At the HSE06 level, vanadium at a substitutional site in hcp ruthenium (space group P6<sub>3</sub>/mmc) (V doping level: 4.17%) shows a mean density of states in a window of roughly ±0.4 eV centred on E<sub>F</sub> of 0.621 states/eV per atom. According to r²SCAN, lead at the silicon position in hexagonal La<sub>2</sub>PdSi<sub>3</sub> (lanthanum palladium silicide) (space group P6/mmm) (substitution level 1/12) has a mean density of states in a window of roughly ±0.4 eV centred on E<sub>F</sub> of 0.410 states/eV per atom. According to PET-OMat-S (machine-learned potential), tetragonal RuCo<sub>4</sub>InGa<sub>2</sub> intermetallic (space group I4/mmm) has an average volume per atom of 13 Å3/atom. At the r2SCAN+D3(BJ) level, a 2D slab of orthorhombic ordered ZrS<sub>0.5</sub>Se<sub>1.5</sub> (space group Pmn2<sub>1</sub>) (2 ML) (remark: doubtful) shows a valence band maximum below the vacuum level of 6.0 eV. At the HSE06 level, neutral sodium on the lithium site in triclinic Na<sub>3</sub>LiWO<sub>5</sub> (sodium lithium tungsten oxide) (space group P-1) (40-atom host supercell) shows an avg. 1NN radial relaxation around the defect (+ outward, − inward) of 0.087 Å and a maximum displacement of a host atom from its unrelaxed position of 0.128 Å. According to PBEsol, a (110) slab of tetragonal MgLa<sub>2</sub> intermetallic (space group P4/mmm) (5.3 Å thick) has a mean density of states in a window of roughly ±0.2 eV centred on E<sub>F</sub> of 1.715 states/eV per atom. At the r2SCAN+rVV10 level, a (010) slab of orthorhombic ordered Hg<sub>0.5</sub>Zn<sub>0.5</sub>Te (space group Pna2<sub>1</sub>) (8.9 Å thick) shows a surface energy per unit area of 0.3 J/m^2. At the MS-B86bl level, scandium at the titanium position in trigonal Hf<sub>2</sub>TiSiC<sub>4</sub> (space group P3m1) (substitution level 1/4) shows a ΔE<sub>sub</sub> of 1.3 eV. According to SevenNet-0 (machine-learned potential), germanium at the tantalum position in beta-lithium orthotantalate (space group C2/c) (substitution level 1/4) has a ΔE<sub>sub</sub> of 6.1 eV. At the MS-PBEl level, a (010) slab of triclinic InSb<sub>2</sub>Se (space group P-1) (20.9 Å thick) (remark: doubtful: it includes the strain energy of another functional's geometry) shows a surface energy per unit area of 0.0 J/m^2. According to r2SCAN+D3(BJ)-ATM, a (110) slab of tetragonal Y<sub>5</sub>InSe<sub>4</sub> (yttrium indium selenide) (space group I4/m) (12.9 Å thick) has a surface energy per unit area of 0.9 J/m^2. At the PBEsol level, a (001) slab of tetragonal CoPt<sub>2</sub> intermetallic (space group I4<sub>1</sub>/amd) (17.2 Å thick) shows a work function φ of 5.4 eV. At the MACE-MPA-0 (machine-learned potential) level, tetragonal Ni<sub>4</sub>AgAl<sub>5</sub> intermetallic (space group P4/mmm) shows a polycrystalline shear modulus in the Voigt-Reuss-Hill approximation of 53.35 GPa, a VRH Young's modulus of 141.8 GPa, a C<sub>11</sub> of 193.6 GPa, a C<sub>12</sub> of 114.7 GPa, a C<sub>13</sub> of 116.1 GPa and a C<sub>33</sub> of 168.0 GPa. According to HSE06, the (110) surface of V5Mo4 (space group I4/mmm) (12.9 Å film) has a calculated VBM–CBM gap of 0.0 eV. At the LDA level, a (100) slab of orthorhombic In<sub>3</sub>GaAlSb<sub>5</sub> (indium gallium aluminum antimonide) (space group Imm2) (4.5 Å thick) (remark: doubtful: it includes the strain energy of another functional's geometry) shows a surface energy per unit area of 0.5 J/m^2. At the HSE06 level, a (100) slab of tetragonal In<sub>10</sub>Sn<sub>4</sub>Bi intermetallic (space group I4/m) (11.2 Å thick) shows a calculated VBM–CBM gap of 0.0 eV. At the r²SCAN level, neutral boron on the phosphorus site in tetragonal LaCo<sub>2</sub>BP (space group I4mm) (25-atom host supercell) shows an avg. 1NN radial relaxation around the defect (+ outward, − inward) of -0.029 Å and a maximum displacement of a host atom from its unrelaxed position of 0.092 Å. At the LDA level, a (110) slab of tetragonal MoCu intermetallic (space group P4/mmm) (5.4 Å thick) shows a work function φ of 4.7 eV. According to r²SCAN, chromium at the copper position in beta-CuCNS (space group P6<sub>3</sub>mc) (substitution level 1/8) has a total spin magnetic moment of the cell of 5.003 μB and a largest single-site spin moment (m<sub>max</sub>) of 4.080 μB. According to rVV10, triclinic AlGa<sub>2</sub>Se<sub>3</sub> (aluminum gallium selenide) (space group P-1) (remark: doubtful: it relaxed to a cell whose proportions differ from the given one's by over 8%) has an average volume per atom of 26 Å3/atom. At the HSE06 level, the (100) surface of Zr3Nb2N5 (space group C2/m) (18.4 Å film) (remark: doubtful: it includes the strain energy of another functional's geometry) shows a surface energy per unit area of 2.5 J/m^2. At the r2SCAN+SOC level, a (101) slab of tetragonal BaAlSiF (space group P4/nmm) (11.5 Å thick) shows an EA of 3.8 eV. At the HSE06 level, the (010) surface of Rh2CuAl8 (space group C2/m) (13.6 Å film) shows a work function φ of 4.3 eV. At the r²SCAN level, monoclinic GaAl<sub>4</sub>BP<sub>6</sub> (space group Cm) shows an E<sub>f</sub> of -0.5 eV per atom.